Computed values

When a vacancy of Al next to a vacancy of O in α-Al2O3 [R-3c] (charge -1) is calculated with DFT (r2SCAN) (remark: such values missed their lab check, which had only other elements), the Al 2p E_B(defective) − E_B(pristine) in the initial-state picture for an atom 2.3 Å from the defect centre is -0.23 eV, the Al 2p E_B(defective) − E_B(pristine) in the initial-state picture for an atom 2.7 Å from the defect centre is 0.17 eV, the Al 2p E_B(defective) − E_B(pristine) in the initial-state picture for an atom 2.8 Å from the defect centre is 0.14 eV, the Al 2p E_B(defective) − E_B(pristine) in the initial-state picture for an atom 2.9 Å from the defect centre is -0.91 eV, the Al 2p E_B(defective) − E_B(pristine) in the initial-state picture for an atom 3.0 Å from the defect centre is -1.18 eV and the Al 2p E_B(defective) − E_B(pristine) in the initial-state picture for an atom 3.4 Å from the defect centre is -1.02 eV. We ran DFT (r2SCAN) on a defect pair of a N interstitial and a N interstitial in w-AlN (q = 0) (remark: such values missed their lab check, which had only other elements) and found that its Al 2p E_B(defective) − E_B(pristine) in the initial-state picture for an atom 2.0 Å from the defect centre is 0.29 eV, its Al 2p E_B(defective) − E_B(pristine) in the initial-state picture for an atom 2.1 Å from the defect centre is 0.01 eV, its Al 2p E_B(defective) − E_B(pristine) in the initial-state picture for an atom 2.3 Å from the defect centre is 0.05 eV, its Al 2p E_B(defective) − E_B(pristine) in the initial-state picture for an atom 2.4 Å from the defect centre is 0.28 eV, its initial-state Al 2p core-level shift (CLS) in binding energy vs. pristine bulk, mean over 2 atoms 2.8 Å from the defect centre is 0.15 eV and its Al 2p E_B(defective) − E_B(pristine) in the initial-state picture for an atom 3.3 Å from the defect centre is -0.14 eV.